gallium mononitride, Li(Ga)-Li(i) pair, charge +1, spin 1, about Cs symmetry, nucleus: Ga with 4 N at 1.91 to 2.00 Å and 1 Li at 2.48 Å, 2.0 Å from the atom with the most spin by r²SCAN on HSE06 geometries (remark: the isotropic part lacks core polarization; in a test radical the isotropic part was over 25% off the all-electron value) -> isotropic ⁶⁹Ga hyperfine coupling a -46.2 MHz, axial ⁶⁹Ga hyperfine coupling b (A∥ = a + 2b) 1.04 MHz